Simulation summary

Within r²SCAN+rVV10, the rutile modification of TiO2 ((101)-oriented film, in-plane lattice parameters fixed to those of WO2, space group P1) (remark: not checked against measurements) is found to have a mean bond length of Ti of 1.945 Å, a shortest bond of Ti of 1.844 Å, an effective coordination number of Ti of 5.2, a largest displacement of Ti from its ideal site of 0.20 Å and a largest displacement of O from its ideal site of 0.09 Å.

Within r²SCAN+rVV10, La-doped rutile TiO2 with 2 La replacing Ti and 1 O vacancy per 8 formula units (most stable candidate in the search, -2% biaxially strained (001) layer with P1 symmetry) (remark: not checked against measurements; the rutile cell is partly reconstructed) is found to have a mean bond length of Ti of 1.884 Å, a shortest bond of Ti of 1.728 Å, an effective coordination number of Ti of 4.7, a largest displacement of Ti from its ideal site of 0.76 Å, a mean bond length of La of 2.419 Å and a shortest bond of La of 2.311 Å.

Within r²SCAN+rVV10, a (001) superlattice of rutile TiO2 and HfO2 (5 and 1 cation planes in turn, stress-free, space group C2/m) (remark: not checked against measurements; the rutile cell can't hold a distortion that may lower it) is found to have a mean bond length of Ti of 1.956 Å, a shortest bond of Ti of 1.897 Å, an effective coordination number of Ti of 5.9, a largest displacement of Ti from its ideal site of 0.11 Å, a mean bond length of Hf of 2.063 Å and a shortest bond of Hf of 2.057 Å.

perovskite SrTiO3 with 1 La_Sr and 1 Li_Sr substitutions in 8 formula units (lowest arrangement found, stress-free, space group Amm2) was studied in r²SCAN+rVV10 (remark: not checked against measurements), where its mean bond length of Ti equals 1.941 Å, its shortest bond of Ti equals 1.846 Å, its effective coordination number of Ti equals 5.7, its largest displacement of Ti from its ideal site equals 0.15 Å and its largest displacement of O from its ideal site equals 0.34 Å.

Within r²SCAN+rVV10, Sc-doped rutile TiO2 with 2 Sc replacing Ti and 1 O vacancy per 8 formula units (lowest-energy configuration found, (110) film under +2% biaxial strain, space group Imm2) (remark: not checked against measurements; for one orientation of the dopants) is found to have a mean bond length of Ti of 1.937 Å, a shortest bond of Ti of 1.773 Å, an effective coordination number of Ti of 5.2, a largest displacement of Ti from its ideal site of 0.41 Å, a mean bond length of Sc of 2.121 Å and a shortest bond of Sc of 2.076 Å.

Within r²SCAN+rVV10, rutile TiO2–SiO2 with (100) superlattice ordering (2 and 1 cation planes in turn, stress-free, space group Pnnm) (remark: not checked against measurements) is found to have a mean bond length of Ti of 1.935 Å, a shortest bond of Ti of 1.881 Å, an effective coordination number of Ti of 5.8, a largest displacement of Ti from its ideal site of 0.09 Å, a mean bond length of Si of 1.806 Å and a shortest bond of Si of 1.756 Å.

the anatase polymorph of TiO2 with 1 Be and 2 Sb incorporated substitutionally at Ti sites for every 8 formula units (stress-free P1 structure, lowest-energy arrangement identified) was studied in r²SCAN+rVV10 (remark: not checked against measurements), where its mean bond length of Ti equals 1.938 Å, its shortest bond of Ti equals 1.777 Å, its effective coordination number of Ti equals 5.6, its largest displacement of Ti from its ideal site equals 0.19 Å, its mean bond length of Sb equals 1.970 Å and its shortest bond of Sb equals 1.912 Å.

a (110) superlattice of rutile TiO2 and ZrO2 (1 and 3 cation planes in turn, stress-free, space group Pm) was studied in r²SCAN+rVV10 (remark: not checked against measurements), where its mean bond length of Ti equals 1.914 Å, its shortest bond of Ti equals 1.785 Å, its effective coordination number of Ti equals 4.3, its largest displacement of Ti from its ideal site equals 0.31 Å, its mean bond length of Zr equals 2.092 Å and its shortest bond of Zr equals 2.082 Å.